crystal; theory; remark; result
orthorhombic BaZnOS (010)/orthorhombic TlI (010) interface; r2SCAN+rVV10; -; "work of separation 0.328 J m-2; shortest nearest-neighbour distance across the interface 2.91 Å; interface dipole potential step ΔV 0.516 eV"
orthorhombic Ir3Si4 (100)/orthorhombic SrHfO3 (010) interface; r2SCAN+rVV10; this method failed a lab check: work of separation; work of separation 1.78 J m-2
cubic Ag (110)/rhombohedral NaYS2 (10-14) interface, fit 4; r2SCAN+rVV10; this method failed a lab check: work of separation; work of separation 0.958 J m-2
cubic SrTl (111)/cubic BaF2 (111) interface; r2SCAN+rVV10; this method failed a lab check: work of separation; work of separation 0.541 J m-2